DFT results

compound; system; method; ∠Cl–Si–F [°]
gaseous SiFCl2Br; name: bromodichlorofluorosilane; ωB97X-D3(BJ); 108